Simulation summary

When YZr2N3 (I4/mmm) (-0.5% biaxial strain in the (001) plane) is calculated with r²SCAN, the strain perpendicular to the (001) plane is 0.225 %.
We ran HSE06 on stannite-type CuMn2InSe4 (I-42m) (-1.5% biaxial strain in the (001) plane) and found that its strain perpendicular to the (001) plane is 1.892 %.
When tetragonal Fr2MnI2Cl4 (I4/mmm, tetragonal) (-0.5% biaxial strain in the (001) plane) is calculated with r²SCAN, the strain perpendicular to the (001) plane is 0.181 %.
When monoclinic Cs2WO2S2 (C2/c, monoclinic) (-1.5% biaxial strain in the (001) plane) is calculated with r²SCAN, the strain perpendicular to the (001) plane is 0.944 %.
We ran r²SCAN on tetragonal Nb3Au2 (I4/mmm, tetragonal) (+1.2% biaxial strain in the (001) plane) and found that its strain perpendicular to the (001) plane is -1.098 %.
When Cs2MoF5 (P4/mmm) (+1.5% biaxial strain in the (001) plane) is calculated with HSE06 (remark: not the ground state), the strain perpendicular to the (001) plane is -0.263 %.
When Pb2Fe2OS2F2 (I4/mmm) (-3% biaxial strain in the (001) plane) is calculated with r²SCAN, the strain perpendicular to the (001) plane is 3.497 %.
When monoclinic NaLi3B2F10 (C2/m, monoclinic) (-0.5% biaxial strain in the (001) plane) is calculated with HSE06, the strain perpendicular to the (001) plane is 0.333 %.
When orthorhombic LaSbS2F2 (Pmn21, orthorhombic) (+1.5% biaxial strain in the (001) plane) is calculated with r²SCAN, the strain perpendicular to the (001) plane is -1.746 %.
We ran r²SCAN on Ga2Te3 (I41md) (+0.75% biaxial strain in the (001) plane) and found that its strain perpendicular to the (001) plane is -0.337 %.
We ran r²SCAN on tetragonal Hf3ZrSn2 (P-4m2, tetragonal) (-1% biaxial strain in the (001) plane) and found that its strain perpendicular to the (001) plane is 0.788 %.
When tetragonal Cs3RbTe2 (P-4m2, tetragonal) (+0.75% biaxial strain in the (001) plane) is calculated with r²SCAN, the strain perpendicular to the (001) plane is -0.684 %.